(Lu, Nb) co-doped monoclinic ZrO₂ (P21/c) with 3.12% Lu and 3.12% Nb on the cation sites, zero pressure, one Zr₃₀LuNbO₆₄ SQS
functional: r2SCAN+rVV10
density: 5.973 g/cm³
effective polar phonon frequency: 346 cm-1

vacancy-compensated Sr-doped Hf₀.₇₅Zr₀.₂₅O₂ (monoclinic, P21/c) with 3.12% Sr on cation sites and 1.56% vacancies on O sites, zero pressure, one Hf₂₃Zr₈SrO₆₃ SQS
functional: DFT-r2SCAN
remark: not checked against measurements
mean optical permittivity: 4.57

surface reaction SiCl₂N(C(CH₃)(NCH(CH₃)₂))(CH(CH₃)₂)(ads) → iPr-amd(ads) + SiCl₂(ads) on the Ni/Si termination of NiSi(111), iPr-amd: N,N'-diisopropylacetamidinate
functional: r2SCAN+rVV10//rev-vdW-DF2
remark: not checked against measurements
reaction energy (each species adsorbed separately): -0.70 eV

H-covered Si(100)-(2×1) at 1 ML (one H per dimer atom), reaction Si-H* + SiCl4 → Si-SiCl3* + HCl (ligand exchange on a hydrogen-ended surface), 1.18 nm² slab cell
functional: transition-state theory on HSE06-D3(BJ)//r2SCAN+rVV10
remark: not checked against measurements
log10 of the rate of crossing the barrier in s⁻¹ (from the gas at 1 Torr, per free site, 100 °C): -18.7
log10 of the rate of crossing the barrier in s⁻¹ (from the gas at 1 Torr, per free site, 200 °C): -14.3
log10 of the rate of crossing the barrier in s⁻¹ (from the gas at 1 Torr, per free site, 300 °C): -11.4
log10 of the rate of crossing the barrier in s⁻¹ (from the gas at 1 Torr, per free site, 400 °C): -9.3
log10 of the rate constant of crossing the barrier in s⁻¹ (from the adsorbed state, 100 °C): -13.1
log10 of the rate constant of crossing the barrier in s⁻¹ (from the adsorbed state, 200 °C): -7.6

Ni₅Ge₃ (C2/c), r2SCAN-relaxed structure, c < b < a
functional: r2SCAN + spin-orbit coupling + Boltzmann transport with a constant mean free path
remark: not checked against measurements
transverse orbital magnetoresistance Δρ/ρ (averaged over three axes, with field times mean free path at 100 T nm): 3.9 %
transverse orbital magnetoresistance Δρ/ρ (averaged over three axes, with field times mean free path at 1000 T nm): 87 %
longitudinal orbital magnetoresistance Δρ/ρ (averaged over three axes, with field times mean free path at 100 T nm): 2.0 %
longitudinal orbital magnetoresistance Δρ/ρ (averaged over three axes, with field times mean free path at 1000 T nm): 35 %

amorphous Si₃N₄, surface groups: 4.3 NH₂/nm² + 4.3 NH/nm², reaction N-H* + Ru(tmm)(CO)3 → N-Ru(CO)3(tmm·H)* (Ru(tmm)(CO)3 = tricarbonyl(trimethylenemethane)ruthenium) at a full inhibitor layer of dichlorodimethylsilane (bound by SiMe2Cl2 + H* → SiC2H6Cl* + HCl; 2.6 per nm²), lateral cell area 1.16 nm², under 10 Pa of gas
functional: transition-state theory on ωB97M-V//r2SCAN+rVV10
remark: not checked against measurements; from a constrained structure, not a true saddle; its edge-sharing tetrahedra may be unusually reactive; one patch of a glass that a learned potential made; the slab has a lower form; with estimated vibrations
Arrhenius activation energy of the reaction from the adsorbed state (250 °C): 2.52 eV
log10 of the rate constant of the reaction from the adsorbed state in s⁻¹ (250 °C): -11.1
log10 of the reverse rate constant in s⁻¹ (250 °C): 12.2
log10 of the forward rate per site in s⁻¹, ignoring the reverse reaction (250 °C): -19.7

hydroxylated m-ZrO₂(1̄11) with 4.5 × 10¹⁴ bridging OH/cm², reaction [C6H6N]* + MoCl5 → Cl* + [C6H6N]MoCl4* at a full inhibitor layer of aniline (bound by aniline + OH* → C6H6N* + H2O; 2.3 per nm²), lateral cell area: 1.33 nm²
functional: HSE06-D3(BJ)//r2SCAN+rVV10
remark: not checked against measurements; in the adsorbed product the ligand only bridges to the surface
reaction energy (from the separated reactants to the adsorbed products): -2.18 eV

Ti(CH3NCH2)(N(CH3)2)2Cp adsorbed on Si-terminated C49-TiSi2(021) (axes a < c < b)
functional: rev-vdW-DF2
net Bader charge on the adsorbate: -0.73 e
work function change on adsorption (one adsorbate per 1.9 nm²): -1.20 eV
highest harmonic wavenumber of the adsorbate: 3162 cm-1

gaseous V(OH), name: hydroxovanadium
functional: binary-encounter-Bethe (BEB) theory on Hartree-Fock orbitals with an ωB97M-V threshold
remark: not checked against measurements; Hartree-Fock's electronic state may differ from DFT's
peak total electron-impact ionization cross section: 5.91 Å²
electron energy at the peak of the ionization cross section: 74 eV

amorphous InGaZnO4, O atom (bonded to 2 Ga and 1 Zn; 2.23 Å from the defect) at interstitial H (charge -1; as a hydroxyl; nearest metals Zn at 2.3 Å, Zn at 2.5 Å, Zn at 2.6 Å, In at 2.7 Å and Ga at 3.3 Å)
functional: DFT-r2SCAN
remark: such values missed their lab check; a learned potential made the glass; it may ionize in a larger cell; metals trap two of the electrons, and in HSE06 such forms are almost never as stable as charge +1
quadrupole coupling C_Q of ¹⁷O: 4.52 MHz
field-gradient asymmetry η: 0.47

bare W(110) surface, C atom (in C6H17N3Si; bonded to 3 H and N; C-N 1.45 Å) of reacted SiH(NMe2)3 (split into C6H18N3Si (on W) and H (on W)), at a coverage of 0.88/nm²
functional: RPBE ΔSCF on r2SCAN+rVV10 geometries
remark: not checked against measurements; other products may be lower; the hole is probably overscreened in this small cell
core-level C 1s binding-energy shift (relative to C bonded to 3 H and N in gaseous SiH(NMe2)3, after adding the adsorbate-free surface's work function): -0.74 eV

CaGe (Cmcm), r2SCAN-optimized geometry with lattice parameters c < a < b
functional: r2SCAN + spin-orbit coupling
mean Fermi velocity: 5.37 ×10⁵ m/s